Computed values

A (001) film of TiMoAl4 (about 12 Å thick ({001} on the underlying tetragonal axes), with Cu for the outermost Ti) was studied in DFT (r2SCAN), where its density of states within about 0.2 eV of the Fermi level equals 0.714 states/eV per atom. Within HSE12s, As₃TaW (100) (C2/m) (film thickness 16.6 Å) is found to have a density of states within about 0.2 eV of the Fermi level of 0.378 states/eV per atom. A (0001)-oriented slab of CoRu₄ (~11 Å thick ({111} of the parent cubic lattice)) was studied in DFT (PBEsol), where its density of states within about 0.2 eV of the Fermi level equals 1.422 states/eV per atom, its spin polarisation near the Fermi level equals 1.93 % and its largest spin moment on one atom equals 1.355 μB. Within hybrid DFT (HSE06), the (100) surface of RuN2 (Pnnm) (10.2 Å film) is found to have a density of states within about 0.2 eV of the Fermi level of 0.291 states/eV per atom. InSrZn₂ (R3m) was studied in r2SCAN+SOC, where its density of states within about 0.2 eV of the Fermi level equals 0.407 states/eV per atom and its mean Fermi velocity equals 6.751 10⁵ m/s. Within DFT-LDA, BaCaZn (P4/mmm) is found to have a density of states within about 0.2 eV of the Fermi level of 0.802 states/eV per atom. Ag₂Au₅Pd₂ (100) (C2/m) (film thickness 8.5 Å) was studied in DFT (r2SCAN), where its density of states within about 0.2 eV of the Fermi level equals 0.250 states/eV per atom. Within DFT (PBEsol), AlInPSb (010) (P2₁/m) (film thickness 9.9 Å) is found to have a density of states within about 0.2 eV of the Fermi level of 0.324 states/eV per atom. Within DFT (r2SCAN), CoCu₃Sn₆ (001) (P2₁/c) (film thickness 13.7 Å) is found to have a density of states within about 0.2 eV of the Fermi level of 0.428 states/eV per atom. Within TASK, EuGe₃Pt (I4mm) (remark: doubtful) is found to have a density of states within about 0.2 eV of the Fermi level of 0.446 states/eV per atom and a spin polarisation near the Fermi level of 31.18 %. Within optB88-vdW, Co₅Cr (Cm) (remark: doubtful) is found to have a density of states within about 0.2 eV of the Fermi level of 1.181 states/eV per atom, a spin polarisation near the Fermi level of -10.01 % and a largest spin moment on one atom of 1.110 μB. Within r2SCAN+SOC, BaLaTe₂ (101̄0) (R3̄m) (film thickness 8.0 Å) is found to have a density of states within about 0.2 eV of the Fermi level of 0.879 states/eV per atom.